Compound  Space group  Theory  Result
cubic Ga1 Ir1 Ru1 Sc1  F-43m, No. 216  DFT-r2SCAN  ε2 at 0.5 eV excluding the intraband (Drude) term 64; ε2 at 0.75 eV excluding the intraband (Drude) term 29; ε2 at 1 eV excluding the intraband (Drude) term 23; ε2 at 1.25 eV excluding the intraband (Drude) term 11; ε2 at 1.5 eV excluding the intraband (Drude) term 10; ε2 at 2 eV excluding the intraband (Drude) term 19
triclinic C16H20Cl2FeMnN6O2  P-1, No. 2  r2SCAN+rVV10  saturation magnetization 0.13 T
Co28Ni  I-43m  DFT-r2SCAN  volume per atom 10.9 Å^3/atom
rhombohedral Bi2 Mn1 O6 Zn1  R3, No. 146  r2SCAN+U shifted to the HSE06 gap  calculated onset–gap separation (E_onset − E_gap) 0.20 eV; energy at which direct absorption first reaches 10 per micrometre 3.44 eV; coefficient of direct absorption for 589 nm light 0.00 per μm; limiting efficiency of a 0.5-micrometre-thick solar cell based on the direct absorption spectrum 7.6 %